crystal  space group  theory  result
ZrNbPt<sub>4</sub>  C2/m, monoclinic  DFT-r2SCAN  Im ε<sub>inter</sub> at ħω = 3 eV 28; Im ε<sub>inter</sub> at ħω = 5 eV 13
ZrCu<sub>4</sub>Ga  F-43m, cubic  DFT-r2SCAN  Im ε<sub>inter</sub> at ħω = 3 eV 12; Im ε<sub>inter</sub> at ħω = 5 eV 11
SC16 GaAs  -  DFT-r2SCAN  Im ε<sub>inter</sub> at ħω = 0.5 eV 3.6; Im ε<sub>inter</sub> at ħω = 0.75 eV 3.0; Im ε<sub>inter</sub> at ħω = 1 eV 2.7; Im ε<sub>inter</sub> at ħω = 1.25 eV 2.9; Im ε<sub>inter</sub> at ħω = 1.5 eV 3.8; Im ε<sub>inter</sub> at ħω = 2 eV 7.9
Au<sub>3</sub>In<sub>2</sub>Sn<sub>2</sub>  C2/m, monoclinic  DFT-r2SCAN  Im ε<sub>inter</sub> at ħω = 0.5 eV 111; Im ε<sub>inter</sub> at ħω = 0.75 eV 87; Im ε<sub>inter</sub> at ħω = 1 eV 55; Im ε<sub>inter</sub> at ħω = 1.25 eV 42; Im ε<sub>inter</sub> at ħω = 1.5 eV 37; Im ε<sub>inter</sub> at ħω = 2 eV 20
Ba<sub>2</sub>ZnGa<sub>4</sub>Al<sub>3</sub>  P-4m2, tetragonal  DFT-r2SCAN  Im ε<sub>inter</sub> at ħω = 3 eV 18; Im ε<sub>inter</sub> at ħω = 5 eV 4.7
SrScPd<sub>2</sub>  P4/mmm, tetragonal  DFT-r2SCAN  Im ε<sub>inter</sub> at ħω = 0.5 eV 24; Im ε<sub>inter</sub> at ħω = 0.75 eV 32; Im ε<sub>inter</sub> at ħω = 1 eV 26; Im ε<sub>inter</sub> at ħω = 1.25 eV 23; Im ε<sub>inter</sub> at ħω = 1.5 eV 16; Im ε<sub>inter</sub> at ħω = 2 eV 11
Sc<sub>4</sub>Ru<sub>2</sub>PdIn  R-3m, rhombohedral  DFT-r2SCAN  Im ε<sub>inter</sub> at ħω = 3 eV 13; Im ε<sub>inter</sub> at ħω = 5 eV 10
CrRh<sub>3</sub>  Pm-3m, cubic  DFT-r2SCAN  Im ε<sub>inter</sub> at ħω = 3 eV 16; Im ε<sub>inter</sub> at ħω = 5 eV 5.9
Y<sub>3</sub>Zn<sub>2</sub>Si<sub>3</sub>  Cmcm, orthorhombic  DFT-r2SCAN  Im ε<sub>inter</sub> at ħω = 3 eV 12; Im ε<sub>inter</sub> at ħω = 5 eV 9.7
La<sub>2</sub>Au<sub>6</sub>Ge<sub>3</sub>  P-62m, hexagonal  DFT-r2SCAN  Im ε<sub>inter</sub> at ħω = 0.5 eV 82; Im ε<sub>inter</sub> at ħω = 0.75 eV 55; Im ε<sub>inter</sub> at ħω = 1 eV 35; Im ε<sub>inter</sub> at ħω = 1.25 eV 30; Im ε<sub>inter</sub> at ħω = 1.5 eV 21; Im ε<sub>inter</sub> at ħω = 2 eV 15
BaMg<sub>2</sub>PdZn  P4/mmm, tetragonal  DFT-r2SCAN  Im ε<sub>inter</sub> at ħω = 0.5 eV 23; Im ε<sub>inter</sub> at ħω = 0.75 eV 10; Im ε<sub>inter</sub> at ħω = 1 eV 6.3; Im ε<sub>inter</sub> at ħω = 1.25 eV 8.9; Im ε<sub>inter</sub> at ħω = 1.5 eV 11; Im ε<sub>inter</sub> at ħω = 2 eV 13
LaPd<sub>4</sub>S<sub>2</sub>  P4<sub>2</sub>/mnm, tetragonal  DFT-r2SCAN  Im ε<sub>inter</sub> at ħω = 3 eV 11; Im ε<sub>inter</sub> at ħω = 5 eV 6.9
Y<sub>3</sub>CBiN  P-3m1, trigonal  DFT-r2SCAN  Im ε<sub>inter</sub> at ħω = 3 eV 7.3; Im ε<sub>inter</sub> at ħω = 5 eV 7.1
MgAg<sub>3</sub>Au<sub>2</sub>  R32, rhombohedral  DFT-r2SCAN  Im ε<sub>inter</sub> at ħω = 0.5 eV 76; Im ε<sub>inter</sub> at ħω = 0.75 eV 45; Im ε<sub>inter</sub> at ħω = 1 eV 43; Im ε<sub>inter</sub> at ħω = 1.25 eV 20; Im ε<sub>inter</sub> at ħω = 1.5 eV 13; Im ε<sub>inter</sub> at ħω = 2 eV 6.2
Mg<sub>2</sub>TiGa  P4/mmm, tetragonal  DFT-r2SCAN  Im ε<sub>inter</sub> at ħω = 0.5 eV 18; Im ε<sub>inter</sub> at ħω = 0.75 eV 23; Im ε<sub>inter</sub> at ħω = 1 eV 25; Im ε<sub>inter</sub> at ħω = 1.25 eV 32; Im ε<sub>inter</sub> at ħω = 1.5 eV 30; Im ε<sub>inter</sub> at ħω = 2 eV 26
MgAuZn<sub>4</sub>  Cmcm, orthorhombic  DFT-r2SCAN  Im ε<sub>inter</sub> at ħω = 0.5 eV 140; Im ε<sub>inter</sub> at ħω = 0.75 eV 82; Im ε<sub>inter</sub> at ħω = 1 eV 51; Im ε<sub>inter</sub> at ħω = 1.25 eV 34; Im ε<sub>inter</sub> at ħω = 1.5 eV 28; Im ε<sub>inter</sub> at ħω = 2 eV 21
Rh<sub>2</sub>AuAl<sub>3</sub>  P4/mmm, tetragonal  DFT-r2SCAN  Im ε<sub>inter</sub> at ħω = 0.5 eV 51; Im ε<sub>inter</sub> at ħω = 0.75 eV 46; Im ε<sub>inter</sub> at ħω = 1 eV 41; Im ε<sub>inter</sub> at ħω = 1.25 eV 28; Im ε<sub>inter</sub> at ħω = 1.5 eV 22; Im ε<sub>inter</sub> at ħω = 2 eV 8.5
MgPd<sub>2</sub>Sb  P6<sub>3</sub>/mmc, hexagonal  DFT-r2SCAN  Im ε<sub>inter</sub> at ħω = 0.5 eV 17; Im ε<sub>inter</sub> at ħω = 0.75 eV 13; Im ε<sub>inter</sub> at ħω = 1 eV 13; Im ε<sub>inter</sub> at ħω = 1.25 eV 14; Im ε<sub>inter</sub> at ħω = 1.5 eV 14; Im ε<sub>inter</sub> at ħω = 2 eV 17
Ag<sub>12</sub>Au<sub>3</sub>In  P4/mmm, tetragonal  DFT-r2SCAN  Im ε<sub>inter</sub> at ħω = 0.5 eV 103; Im ε<sub>inter</sub> at ħω = 0.75 eV 35; Im ε<sub>inter</sub> at ħω = 1 eV 17; Im ε<sub>inter</sub> at ħω = 1.25 eV 8.4; Im ε<sub>inter</sub> at ħω = 1.5 eV 5.0; Im ε<sub>inter</sub> at ħω = 2 eV 3.8
NaTl-type LiCd  Fd-3m  DFT-r2SCAN  Im ε<sub>inter</sub> at ħω = 3 eV 7.9; Im ε<sub>inter</sub> at ħω = 5 eV 2.4
Ti<sub>2</sub>RuPt<sub>5</sub>  Pbam, orthorhombic  DFT-r2SCAN  Im ε<sub>inter</sub> at ħω = 3 eV 31; Im ε<sub>inter</sub> at ħω = 5 eV 7.1
Cu<sub>2</sub>Au<sub>8</sub>Al<sub>3</sub>  Cmmm, orthorhombic  DFT-r2SCAN  Im ε<sub>inter</sub> at ħω = 0.5 eV 129; Im ε<sub>inter</sub> at ħω = 0.75 eV 87; Im ε<sub>inter</sub> at ħω = 1 eV 46; Im ε<sub>inter</sub> at ħω = 1.25 eV 27; Im ε<sub>inter</sub> at ħω = 1.5 eV 19; Im ε<sub>inter</sub> at ħω = 2 eV 9.3
SrPdZn<sub>2</sub>Ge  Imm2, orthorhombic  DFT-r2SCAN  Im ε<sub>inter</sub> at ħω = 3 eV 8.1; Im ε<sub>inter</sub> at ħω = 5 eV 6.3
NaPt3B  P6/mmm  DFT-r2SCAN  Im ε<sub>inter</sub> at ħω = 0.5 eV 43; Im ε<sub>inter</sub> at ħω = 0.75 eV 48; Im ε<sub>inter</sub> at ħω = 1 eV 33; Im ε<sub>inter</sub> at ħω = 1.25 eV 24; Im ε<sub>inter</sub> at ħω = 1.5 eV 27; Im ε<sub>inter</sub> at ħω = 2 eV 16